Simulation summary

* La₂Au₃Cu in Pmm2, neutral lanthanum on the gold site (next to 3 Au), 24-atom cell: r²SCAN density of states within about 0.4 eV of the Fermi level 0.715 states/eV per atom
* AgCuHgSiS₄ in I4̄: r²SCAN calculated smallest direct gap 0.618 eV
* (100) Li₂BaAs₂ surface in I4/mmm, 6.7 Å film: PBEsol ionization potential 2.77 eV
* CuCrSnSe₄ in Imma: LDA calculated band gap 0.00 eV [lab value: CuCrSnSe4 (cubic, Fd-3m): band gap = 0.5 eV]